optB88-vdW//rev-vdW-DF2 run on the reaction Al(CH3)3* → Al(CH3)2* + CH3* on Al/Co-terminated CoAl(110) precovered with 6.6 CO per nm², 0.91 nm² cell (remark: the same calculation in rev-vdW-DF2 missed its lab check on clean surfaces' barriers; the layer rearranges into a higher form than its reference, and a lower one may exist; no saddle, as the path falls straight to the products; DFT didn't follow the whole path) finished: energy of the proposed path's top above the separately adsorbed products = 0.99 eV, energy of the proposed path's top relative to the gas-phase reactant = -0.68 eV
rev-vdW-DF2 run on reaction Si2H6* → SiH3SiH2* + H* on Rh(111) precovered with 1.3 hfac per nm², 1.57 nm² cell, hfac: hexafluoroacetylacetonate (remark: this method missed its lab check on clean surfaces' barriers; no saddle was found on the path; further bonds break past the saddle) finished: energy of the proposed path's top above the separately adsorbed products = 3.05 eV, energy of the proposed path's top relative to the gas-phase reactant = -0.20 eV
RPBE//rev-vdW-DF2 run on dissociation of adsorbed Al(CH3)3 into adsorbed Al(CH3)2 and CH3 on the Al/Ir-terminated IrAl(110) surface already bearing 7.8 CH3 per nm², 1.02 nm² cell (remark: an adsorbed state may be short-lived; the surface itself rearranges; the layer rearranges into a higher form than its reference, and a lower one may exist; getting through the layer probably has a higher barrier; no saddle was found on the path) finished: energy of the proposed path's top above the separately adsorbed products = 0.52 eV
rev-vdW-DF2 run on elementary step SiH3CH3* → SiH2CH3* + H* on tetragonal MoSi2(112) (Si termination) with CH3 pre-adsorbed at 6.5 per nm², 1.24 nm² cell (remark: this method missed its lab check on clean surfaces' barriers; the surface itself rearranges; an adsorbed state may be short-lived; the layer has a lower arrangement that the search missed; the barrier may be far too high, as the path may not begin at the reactant's lowest pose; counts from the reactant's rearranged layer; the top may be too high, as its layer is in a higher form than the reactant's; may include a further rebuilding of the surface; the barrier may be far too high, as the top wasn't joined to the reactant; no saddle, as the path falls straight to the products) finished: energy of the proposed path's top above the separately adsorbed products = 1.10 eV
optB88-vdW//rev-vdW-DF2 run on reaction SiH4* → SiH3* + H* on Ru(0001) precovered with 1.3 hfac per nm², 1.59 nm² cell, hfac: hexafluoroacetylacetonate (remark: the same calculation in rev-vdW-DF2 missed its lab check on clean surfaces' barriers; no saddle, as the path falls straight to the products; a reactant or product has no intact minimum) finished: energy of the proposed path's top above the separately adsorbed products = 0.24 eV, energy of the proposed path's top relative to the gas-phase reactant = -2.72 eV
r2SCAN+rVV10//rev-vdW-DF2 run on splitting of surface-bound HI into hydrogen and iodine adatoms on the (111) face of iridium already carrying 2.9 CH2CHCH2 per square nanometer, 1.03 nm² cell (remark: the same calculation in rev-vdW-DF2 missed its lab check on clean surfaces' barriers; no saddle, as the path falls straight to the products) finished: energy of the proposed path's top above the separately adsorbed products = 1.99 eV